{"compound": "BaAuZn2Ge", "space_group": "I4mm", "system": "Ag substituting for Au, 1 in 5", "method": "DFT (LDA)", "DOS within ~0.4 eV of E_F [states/eV per atom]": 0.387}
{"compound": "In2SnTeO8", "space_group": "Cmmm", "method": "DFT-HSE06", "mean atomic volume [Å3/atom]": 12}
{"compound": "Hf2ZrN2", "space_group": "#160", "system": "(11-20) surface plane, 11.2 Å slab", "method": "DFT-HSE06", "DOS within ~0.2 eV of E_F [states/eV per atom]": 0.377}
{"compound": "InGa4BP6", "space_group": "#8", "method": "DFT-PBEsol", "average electron effective mass [m₀]": 0.25}
{"compound": "Ba2PdZn4Ge3", "space_group": "C222", "system": "In substituting for Zn (site 1 of 3), 1 in 12", "method": "MACE-MPA-0 (machine-learned potential)", "energy of substitution [eV]": 0.1}
{"compound": "β-SrHN", "system": "(001) surface plane, 11.1 Å slab", "method": "HSEsol", "theoretical minimum vertical band gap [eV]": 2.094}
{"compound": "BaNiO2", "space_group": "#63", "system": "(100) surface plane, 11.3 Å slab", "method": "PET-MAD-S 1.6 (machine-learned potential)", "surface energy σ [J/m2]": 1.3}
{"compound": "CrRh3", "space_group": "#221", "system": "arsenic on the rhodium site (AsRh), sublattice concentration 1/24", "method": "DFT-r2SCAN", "remark": "doubtful: a reported test of magnetic order or of stability may not show what is said of it", "energy of substitution [eV]": -0.6}
{"compound": "Ba12Ni4SiO15", "space_group": "C2", "method": "DFT-r2SCAN", "highest spin moment of any atom [Bohr magnetons]": 1.412}
{"compound": "ordered In0.5Al0.5Sb0.5As0.5", "space_group": "#156", "system": "(11-20) surface plane, 8.6 Å slab", "method": "N12", "conduction band minimum below the vacuum level [eV]": 3.6}
{"compound": "NbWTe4", "space_group": "#164", "system": "neutral tellurium-site vacancy (VTe) (site 4 of 4), 48 atoms per supercell", "method": "r2SCAN+SOC", "remark": "doubtful: the cells may differ in a second way, such as a distortion that only some of them made, so their differences needn't come from the stated change", "DOS within ~0.4 eV of E_F [states/eV per atom]": 0.331}
{"compound": "Ti2MoFe", "space_group": "#123", "system": "(110) surface plane, 4.3 Å slab", "method": "DFT-PBEsol", "vacuum work function [eV]": 4.2}
{"compound": "Na3Cu2SbO6", "space_group": "#12", "system": "gallium on the copper site (GaCu), sublattice concentration 1/6", "method": "DFT-PBEsol", "remark": "not the ground state", "total spin moment m_s of the cell [Bohr magnetons]": 4, "highest spin moment of any atom [Bohr magnetons]": 0.529}
{"compound": "NbPt", "system": "(100) film, about 9 Å thick", "method": "optB88-vdW", "theoretical band-gap energy [eV]": 0.0}
{"compound": "In3As2Sb", "space_group": "#36", "system": "(010) surface plane, 11.4 Å slab", "method": "DFT-HSE06", "conduction band minimum below the vacuum level [eV]": 4.0}
{"compound": "ZnInAsTe", "space_group": "#160", "system": "(11-20) surface plane, 6.4 Å slab", "method": "HSEsol+SOC", "theoretical minimum vertical band gap [eV]": 1.358}